Calculated properties

TaZrHfSe6 in Cm by HSE06+D3(BJ) → calculated band gap 0.0 eV
Zn2AuTi in Fm-3m by r²SCAN → DOS near EF (about ±0.4 eV) 0.749 states/eV per atom